Calculated properties

compound & symmetry & theory & result \\
\hline
KLiS₅U₂ & I4/mcm, #140 & DFT (r2SCAN) & sizes of spin moments (with spin-orbit coupling, U) 1.74 μB \\
F₉MnPb₂Rb₃ & P-3m1, #164 & r2SCAN+U & sizes of spin moments (with spin-orbit coupling, Mn) 4.24 μB; net spin moment (with spin-orbit coupling) 5.00 μB per formula unit \\
O₁₂TeYb₆ & R-3, #148 & DFT (r2SCAN) & sizes of spin moments (with spin-orbit coupling, Yb) 0.84 μB \\
Tl2PaZr2Se6 & C2/m & r2SCAN+rVV10 & sizes of spin moments (with spin-orbit coupling, Pa) 0.86 μB; sizes of spin moments (with spin-orbit coupling, Zr) 0.46 μB; net spin moment (with spin-orbit coupling) 2.85 μB per formula unit \\
NiO₃Pt & R-3, #148 & r2SCAN+U & sizes of spin moments (with spin-orbit coupling, Ni) 1.66 μB \\
Ta4FeB & P4/mcc & DFT (r2SCAN) & sizes of spin moments (with spin-orbit coupling, Fe) 1.86 μB \\
In₂Pt₉V & P4/mmm, #123 & DFT (r2SCAN) & sizes of spin moments (with spin-orbit coupling, V) 1.29 μB \\
AcN₄Pu₂ & Fd-3m, #227 & DFT (r2SCAN) & sizes of spin moments (with spin-orbit coupling, Pu) 3.25 μB; sizes of spin moments (with spin-orbit coupling, N) 0.19 μB; net spin moment (with spin-orbit coupling) 6.71 μB per formula unit \\
TiCoPt6 & P4/mmm & DFT (r2SCAN) & sizes of spin moments (with spin-orbit coupling, Co) 2.36 μB; sizes of spin moments (with spin-orbit coupling, Pt) 0.17 μB; net spin moment (with spin-orbit coupling) 3.27 μB per formula unit \\
CoO₄Pt & P2₁/c, #14 & r2SCAN+U & sizes of spin moments (with spin-orbit coupling, Pt) 0.21 μB; sizes of spin moments (with spin-orbit coupling, O) 0.12 μB; net spin moment (with spin-orbit coupling) 0.92 μB per formula unit \\
AmEuO₇Zr₂ & Imma, #74 & DFT (r2SCAN) & sizes of spin moments (with spin-orbit coupling, Eu) 6.15 μB; sizes of spin moments (with spin-orbit coupling, Am) 5.01 μB; net spin moment (with spin-orbit coupling) 11.82 μB per formula unit \\
NiFeIrO6 & P-31c & r2SCAN+U & sizes of spin moments (with spin-orbit coupling, Ni) 1.59 μB; sizes of spin moments (with spin-orbit coupling, Fe) 3.85 μB; sizes of spin moments (with spin-orbit coupling, Ir) 0.58 μB; sizes of spin moments (with spin-orbit coupling, O) 0.17 μB; net spin moment (with spin-orbit coupling) 4.48 μB per formula unit \\
CaEu2UN4 & I4/mmm & DFT (r2SCAN) & sizes of spin moments (with spin-orbit coupling, Eu) 6.37 μB; sizes of spin moments (with spin-orbit coupling, U) 0.66 μB; net spin moment (with spin-orbit coupling) 13.90 μB per formula unit \\
TlCoZrSe3 & P21/m & r2SCAN+rVV10 & sizes of spin moments (with spin-orbit coupling, Co) 1.82 μB \\
Bi₂CaMnO₆ & R3, #146 & r2SCAN+U & sizes of spin moments (with spin-orbit coupling, Mn) 2.63 μB \\
Eu₆IO₁₂ & R-3, #148 & DFT (r2SCAN) & sizes of spin moments (with spin-orbit coupling, Eu) 6.02 μB; net spin moment (with spin-orbit coupling) 36.86 μB per formula unit \\